When SiH2(NEt2)2 adsorbed on fluorinated bixbyite Y2O3(111), with 3.1 bridging F per nm² (not dissociated, surface concentration 0.52E14 cm-2) is calculated with RPBE-D3//r2SCAN+rVV10 (remark: not checked against measurements), the adsorption energy (negative if bound) is -1.53 eV.
We ran r2SCAN+rVV10//rev-vdW-DF2 on Rh(CH2CHCH2)3* dissociation to Rh(CH2CHCH2)2(CH2CHCH)* + H* at the (111) surface of rhodium (remark: this method puts whole depositions too far uphill; the slab's lower magnetic state isn't used) and found that its reaction energy (each species adsorbed separately) is -2.00 eV.
When Co_Mg in MgO (charge -1, spin 1, about Oh symmetry, nucleus: O with 5 Mg at 2.01 to 2.08 Å and 1 Co at 2.21 Å, 2.21 Å from the atom with the most spin, mean of 6 alike) is calculated with HSE06, the principal ¹⁷O hyperfine value (smallest in size) is -12.6 MHz, the principal ¹⁷O hyperfine value (middle in size) is -12.6 MHz, the principal ¹⁷O hyperfine value (largest in size) is -20.2 MHz and the core-polarization part of the isotropic ¹⁷O hyperfine coupling is 0.96 MHz.
We ran r2SCAN ΔSCF on HSE06 geometries on an O atom (bonded to 2 Al at 1.83 to 1.89 Å and 1 Ga at 1.91 Å; 2.5 Å from the defect's centre; 1.0 Å into the amorphous Al2O3 from the interface at the Ga face (0001) of Al0.25Ga0.75N) at an O vacancy (charge 0; 3.0 Å into the amorphous Al2O3 from the interface at the Ga face (0001) of Al0.25Ga0.75N) in a stack of Al2O3 film on the Al0.25Ga0.75N(0001) substrate (remark: atoms' shifts narrowly missed their lab check; one small model of the interface; the glass has partly ordered) and found that its core-level O 1s binding-energy shift (relative to the same atom without the defect) is -0.28 eV.
We ran r2SCAN+rVV10 on polar orthorhombic (Pca21) ZrO2 with Ca on 6.25% of the cation sites and Nb on 12.5% of the cation sites (stress-free, one quasi-random Zr26Nb4Ca2O64 cell) and found that its mean Bader charge of Nb is 2.87 e, its mean Bader charge of Zr is 2.69 e, its mean Bader charge of Ca is 1.58 e and its mean Bader charge of O is -1.32 e.
We ran RPBE on r2SCAN geometries on germanium impurity atoms dissolved in V2N [P-31m, no. 162] (element-rich limits at μi = μi(pure element) or where a vacancy formation energy reaches zero, other compounds neglected) (remark: not checked against measurements) and found that its equilibrium activation energy of diffusion as an interstitial, from its most stable site (V-rich) is 3.49 eV and its equilibrium activation energy of diffusion as an interstitial, from its most stable site (N-rich) is 4.56 eV.
We ran CCSD(T)//ωB97X-D3(BJ) on the gas-phase dissociative ionization e⁻ + SiPhF3 → SiF3 + Ph⁺ + 2 e⁻ (remark: not checked against measurements) and found that its thermochemical threshold energy at 0 K is 12.97 eV.
When Int-1 of the acidic (H3O⁺) hydrolysis of Ge–O in the GeO model cluster Ge(OH)–OGeOH (aqueous) (3 further explicit waters, etchant at 1 mol/L, associative path; at this point: adduct) is calculated with ωB97M-V/SMD//B3LYP-D4, the Ge-O Wiberg bond order (bond to the leaving group) is 0.75, the intrinsic atomic orbital charge on the central Ge is 0.87 e and the intrinsic atomic orbital charge on the leaving O is -0.91 e.
When a surface Al atom (bonded to 4 O and F, and to O of the adsorbate; 1.7 Å below the adsorbate-free surface's top heavy atom) beside intact adsorbed hexafluoroacetylacetone (enol) on amorphous Al2O3 with 7.2 F per nm² (coverage 0.90 per nm²) is calculated with HSE06 ΔSCF on r2SCAN+rVV10 geometries (remark: its lab check passed, but had no case like this; one small patch, and a learned potential made the glass; the surface is metastable, as it has a lower form), the core-level Al 2p3/2 binding-energy shift (relative to the substrate's own line) is 0.72 eV.
We ran PBEsol on HSE06 geometries on Li_C in cubic diamond (C) (charge 0, spin 3/2, about C3v symmetry, nucleus: C with 3 C at 1.49 Å and 1 Li at 1.78 Å, 2.93 Å from the atom with the most spin, mean of 3 alike) and found that its isotropic ¹³C hyperfine coupling a is 24.5 MHz, its axial ¹³C hyperfine coupling b (A∥ = a + 2b) is 16.0 MHz and its net spin on the atom (in its Voronoi cell) is 0.396 electrons.
When Ag_Nb in rhombohedral NbLiO3 [R3c, no. 161] is calculated with r2SCAN with HSE06 band edges (remark: less sure for a partly filled d or f shell; a charge may not be stable; the host's gap is unsure), the transition level above valence band (0/-1) is 1.86 eV, the transition level below conduction band (0/-1) is 3.17 eV, the transition level above valence band (-1/-2) is 2.07 eV and the transition level below conduction band (-1/-2) is 2.96 eV.
When carbon interstitial migration in TaSi2 [P6_222, no. 180] (least favorable direction for diffusion, contained in the (001) plane) is calculated with PBEsol + harmonic transition-state theory on rescaled r2SCAN geometries and vibrations (remark: not checked against measurements; most of the impurity would be trapped at vacancies, so a measured diffusivity would be lower), the log10 of the diffusivity in m²/s (100 °C) is -15.7, the log10 of the diffusivity in m²/s (400 °C) is -11.3, the log10 of the diffusivity in m²/s (800 °C) is -9.2, the activation energy of diffusion (Arrhenius slope at 400 °C) is 0.75 eV and the log10 of the diffusion prefactor D0 in m²/s (400 °C) is -5.7.
We ran PBEsol on r2SCAN geometries on an added nickel atom in amorphous SiOₓ at x = 1.5 (q = +2, midgap Fermi level, mean over the most stable site in each supercell) (remark: not checked against measurements; the glass is a bond-switching model; this method may prefer other sites) and found that its solution energy (against bulk Ni) is 5.01 eV and its solution energy (against a free Ni atom) is -0.45 eV.
We ran HSE06 on r2SCAN geometries on an In atom (neighbours O at 2.10, 2.10, 2.11, 2.28 and 2.32 Å; nearest metal Zn at 3.11 Å; 4.26 Å from the defect) at an O vacancy holding one H (charge 0; as H on metal; the missing O was bonded to 1 In, 2 Ga and 1 Zn; nearest metals Zn at 1.7 Å, Ga at 1.9 Å, Ga at 2.3 Å, In at 2.7 Å and Ga at 3.2 Å) in amorphous In-Ga-Zn oxide (In:Ga:Zn = 1:3:6) (remark: a learned potential made the glass; it may ionize in a larger cell; this form is never the stable one in HSE06) and found that its net s spin on the atom (in its PAW sphere) is 0.011 electrons, its net p spin on the atom (in its PAW sphere) is 0.003 electrons and its net d spin on the atom (in its PAW sphere) is 0.000 electrons.
When gaseous ZnHEt (name: ethylhydridozinc) is calculated with binary-encounter-Bethe (BEB) theory on G0W0 levels//ωB97X-D3(BJ) (remark: not checked against measurements), the total electron-impact ionization cross section at 70 eV is 9.65 Å², the total electron-impact ionization cross section at 100 eV is 9.51 Å², the total electron-impact ionization cross section at 200 eV is 7.90 Å², the total electron-impact ionization cross section at 500 eV is 4.98 Å² and the total electron-impact ionization cross section at 1000 eV is 3.16 Å².
We ran LAK on r2SCAN geometries on an O atom (bonded to 1 Ga and 3 Zn; 3.38 Å from the defect) at an O vacancy (charge 0; the missing O was bonded to 1 Ga and 3 Zn; nearest metals Ga at 1.5 Å, Zn at 1.6 Å, Zn at 2.7 Å, Zn at 2.8 Å and Zn at 3.1 Å) in amorphous gallium-zinc oxide (1:5 Ga:Zn) (remark: such values missed their lab check; a learned potential made the glass; the sign means little, as η is near 1) and found that its quadrupole coupling C_Q of ¹⁷O is 3.95 MHz.
We ran HSE06 on r2SCAN geometries on an In atom (bonded to 6 O at 2.00 to 2.60 Å) in amorphous In-Ga oxide (In:Ga = 1:1) (defect-free, quenched sample 8) (remark: such values missed their lab check, which had only other elements; a learned potential made the glass) and found that its quadrupole coupling C_Q of ¹¹⁵In is -439 MHz.
When CH3CH(CH3)NH on η2-CuAl(001) with mixed Al/Cu termination (cell axes ordered b < c < a) is calculated with rev-vdW-DF2 (remark: this method missed its lab check), the formation energy (against CH4(g), NH3(g) and H2(g)) is 0.62 eV.
We ran DD-r2SCAN on the Cl_i–Bi_Si pair in Si (overall spin moment 1 μB when the defect charge is +1, 0 μB when it is 0) (remark: it has rearranged away from the named sites; one charge is never the lowest (negative U); the pair isn't bound at some charges; such barriers missed their lab check, and real ones can be far lower) and found that its Marcus capture barrier (electron capture at charge +1) is 0.64 eV.
We ran HSE06 at r2SCAN's lattice on the V_Zr–Cl_O pair in m-ZrO2 (charge -1, at a 3-fold site of O, C1 symmetry, atom: the defect's Cl, with 1 O and 2 Zr as neighbours) and found that its single-atom (Einstein) wavenumber (stiffest axis, with all other atoms held) is 469 cm-1.
We ran HSE06 on r2SCAN geometries on an O atom (bonded to 1 Ga and 2 Zn; 3.82 Å from the defect) at an O vacancy with one H 4.0 Å away (charge -1; as H on metal; the missing O was bonded to 1 Ga and 2 Zn; the metals nearest to the vacant site are Zn at 1.4 Å, Zn at 1.7 Å, Ga at 2.1 Å, Ga at 3.1 Å and Zn at 3.2 Å) in amorphous Ga-Zn oxide (Ga:Zn = 1:2) (remark: such values missed their lab check; a learned potential made the glass; metals trap two of the electrons, and in HSE06 such forms are almost never as stable as charge +1) and found that its quadrupole coupling C_Q of ¹⁷O is 4.63 MHz.
We ran PBEsol ΔSCF on r2SCAN+rVV10 geometries on an O atom (in C5H4F3O2, which has no bond to the surface; bonded to C; accepting 2 H bonds from N; one of 2 alike) of reacted trifluoroacetylacetone (enol) (split into C5H4F3O2 (with no bond to the surface) and H (on N)) on β-Si3N4(0001) with 6.0 NH2 and 6.0 NH per nm² (coverage 0.67 per nm²) (remark: not checked against measurements; other products may be lower) and found that its core-level O 1s binding-energy shift (relative to O bonded to C in gaseous Htfac) is -3.03 eV.
When an O atom (bonded to 1 In and 2 Ga at 1.84 to 2.12 Å) in amorphous In-Ga-Zn-O (In:Ga:Zn = 3:2:1) (non-defective cell, melt-quench realization 7) is calculated with HSE06 on r2SCAN geometries (remark: such values missed their lab check; a learned potential made the glass), the quadrupole coupling C_Q of ¹⁷O is 4.71 MHz.
When a Sn atom (bonded to 4 O, and to Cu of the surface) of intact adsorbed Sn(OMe)4 on bare Cu(111) (coverage 1.14 per nm²) is calculated with r2SCAN+rVV10 (remark: partly dissociated, with a bond stretched by over 18%), the shortest bond length Sn-O is 1.98 Å, the longest bond length Sn-O is 2.33 Å, the bond length Sn-Cu (to the surface) is 2.45 Å and the height above the adsorbate-free surface's top heavy atom is 2.2 Å.
When the reaction O-H* + SiMe2(OMe)2 → O-SiMe2(OMe)* + MeOH (first ligand exchange) on (101) surface of α-cristobalite SiO2 with 4.9 Q³ silanols per nm² (simulation cell of area 1.63 nm²) is calculated with r2SCAN+rVV10 (remark: this method missed its lab check on barriers; a higher saddle may lie on the way), the activation barrier (from the adsorbed state) is 1.20 eV, the transition-state energy (relative to the separated reactants) is 0.22 eV and the reverse barrier (from the adsorbed products) is 1.38 eV.
We ran LDA on perovskite SrZrO3 with 1 Sc and 1 Nb both substituting for Zr per 8 formula units (minimum-energy arrangement found, unstressed, SG P-1, axes of the pseudocubic cell labeled a ≤ b ≤ c, single domain, T = 0 K, fixed strain) (remark: the same calculation in r2SCAN+rVV10 missed its lab check) and found that its mean static permittivity is 36.8, its static permittivity along a is 35.9, its static permittivity along b is 38.0 and its static permittivity along c is 36.6.
When an O atom (bonded to 1 In and 3 Ga; 2.39 Å from the defect) at an O vacancy (charge 0; the missing O was bonded to 1 In and 2 Ga; nearest metals In at 1.4 Å, Ga at 1.5 Å, Ga at 2.5 Å, In at 3.4 Å and Ga at 3.6 Å) in amorphous indium-gallium oxide (1:5 In:Ga) is calculated with LAK on r2SCAN geometries (remark: such values missed their lab check; a learned potential made the glass), the quadrupole coupling C_Q of ¹⁷O is 3.73 MHz.
We ran ωB97M-V/SMD//B3LYP-D4 with no outer waters on the aqueous conversion of [Cr(NH3)(H2O)5]²⁺ (octahedral, quintet) to [Cr(NH3)(H2O)4]²⁺ (square pyramidal, quintet) (equation balanced using liquid H2O) (remark: not checked against measurements) and found that its standard Gibbs energy change at 25 °C is 2.8 kJ/mol.
We ran HSE06 on r2SCAN geometries on interstitially incorporated Au in amorphous HfSiO4 (q = -1, midgap Fermi level, mean over the most stable site in each supercell) (remark: not checked against measurements; a learned potential made the glass) and found that its solution energy (against a free Au atom) is -0.25 eV.
We ran optB88-vdW on rev-vdW-DF2 geometries on an ordered monolayer of the thiol C6H6S (R-SH → RS* + ½ H2, R = phenyl) on clean θ-TaN(0001) (Ta-terminated) (packing density 3.84 molecules/nm², 2 per supercell) (remark: not checked against measurements; the uncoated surface has a lower, rebuilt form; a ring has leant over, and binds through its carbons) and found that its reaction energy per molecule (from the uncoated surface and the gas, negative if favourable) is -3.65 eV.
We ran r2SCAN on an O atom (neighbours Ga at 1.89 Å (which has 4 O), Ga at 1.90 Å (4 O), Ga at 2.02 Å (5 O), Ga at 2.05 Å (5 O); 3.69 Å from the defect) at an O vacancy (charge +2; the missing O was bonded to 3 Ga; nearest metals Ga at 1.8 Å, Ga at 1.9 Å, Ga at 2.6 Å, Ga at 3.2 Å and Ga at 3.3 Å) in amorphous Ga-Zn oxide (Ga:Zn = 5:1) (remark: such values missed their lab check; a learned potential made the glass; includes a lasting rearrangement of the glass) and found that its quadrupole coupling C_Q of ¹⁷O is -3.11 MHz and its field-gradient asymmetry η is 0.57.
When the reaction HBr(g) → HBr(surface, split or whole) on HBr-dosed m-WO3(001), initially clean, at an uptake of 1.8 HBr nm⁻² (cell area 1.08 nm²) is calculated with HSE06//r2SCAN+rVV10 (remark: not checked against measurements), the mean reaction energy (from zero up to this coverage) is -0.47 eV and the mean reaction energy (from 0.9 per nm² up to this coverage) is -0.65 eV.